{"compound": "MgZnSe2", "space_group": "R3m", "method": "SevenNet-l3i5 (machine-learned potential)", "Hill-averaged shear modulus GH [GPa]": 16.58, "E_VRH [GPa]": 44.54, "C11 [GPa]": 73.78, "C12 [GPa]": 35.11, "C13 [GPa]": 31.62, "C33 [GPa]": 81.90}
{"compound": "Mg5Cd3S8", "space_group": "Cmm2", "method": "PET-MAD-S 1.6 (machine-learned potential)", "Hill-averaged shear modulus GH [GPa]": 18.74, "E_VRH [GPa]": 50.86, "configurational energy (P-4 ordering taken as zero) [meV/atom]": 2.121}
{"compound": "Co4HfTaSi4", "space_group": "Cmmm, #65", "method": "PET-OMat-S (machine-learned potential)", "Hill-averaged shear modulus GH [GPa]": 93.94, "E_VRH [GPa]": 242.7, "Poisson's ratio from the Hill-averaged bulk and shear moduli": 0.292, "longitudinal acoustic velocity (polycrystalline average) [km s⁻¹]": 5.961, "polycrystalline shear wave velocity [km s⁻¹]": 3.231, "Debye temperature (elastic) [K]": 455.8}
{"compound": "NbRu3Al2", "space_group": "P-3m1, #164", "method": "PET-OMat-S (machine-learned potential)", "Hill-averaged shear modulus GH [GPa]": 103.0, "E_VRH [GPa]": 266.4, "C11 [GPa]": 352.2, "C12 [GPa]": 147.1, "C13 [GPa]": 147.0, "C33 [GPa]": 349.7}